Within HSE, the (H<sub>i</sub> + O<sub>i</sub>) complex in 4H-silicon carbide (net spin 1 μB at charge 0 and 0 μB at charge -1, in a metastable form at charge -1) (remark: one charge is never the lowest (negative U); one charge would lose its carrier to a band) is found to have a transition level ε(0/1-) measured from the VBM of 3.15 eV and a transition level ε(0/1-) measured down from the CBM of -0.01 eV.